Calculated properties

one Na atom on free-standing graphene with a single C vacancy, at 4% biaxial tension, where it lands | r²SCAN+rVV10 (remark: this method missed its lab check) | distance from the sheet's mid-plane 1.92 angstrom